DFT results

r2SCAN meta-GGA predicts that Ta2WMoP4 (Pmm2) (-1% uniaxial strain along [100]) has a maximum first-shell Mo–neighbour separation r_max of 2.467 Å and a ⟨ε⊥⟩ of 0.266 %.

DFT (PBEsol) gives intermetallic W3Mo2 (Fmmm) ((001) biaxial strain, ε = -1%) a maximum first-shell Mo–neighbour separation r_max of 2.729 Å and a perpendicular strain ε⊥ along the (001) normal of 0.889 %.

r2SCAN meta-GGA gives zirconium niobium molybdenum nitride (Zr3NbMo2N6) (Cm) ((010) biaxial strain, ε = +0.5%) a maximum first-shell Mo–neighbour separation r_max of 2.386 Å and a perpendicular strain ε⊥ along the (010) normal of -0.288 %.

r2SCAN meta-GGA gives zirconium tungsten molybdenum nitride (ZrWMo2N4) (P2/m) (ε_[010] = +3%, uniaxial) a maximum first-shell Mo–neighbour separation r_max of 2.243 Å and a ⟨ε⊥⟩ of -0.793 %.